First-principles data

Q: What does PBEsol give for 211 MAX phase AlCTa2?
A: The heat of formation is -0.58 eV atom⁻¹.

Task: estimate the r2SCAN result for ordered Mg0.375Hg0.125Zn0.5Te (P3m1, No. 156).
Answer: hole effective mass (harmonic mean over directions) 0.317 m_e

Task: estimate the PBEsol result for Nb2Si2Ti (P4/mbm, No. 127) ((001) in-plane biaxial strain of -2.25%).
Answer: D(E) averaged from about 0.2 eV below to about 0.2 eV above EF 0.279 states/eV per atom, elastic strain energy 19.39 meV per atom and average in-plane stress (tensile positive) -9.322 GPa

Q: What does HSEsol give for GeLiLuNi (F-43m, No. 216)?
A: The computed direct band gap is 1.267 eV and the hole effective mass (harmonic mean over directions) is 0.226 m_e.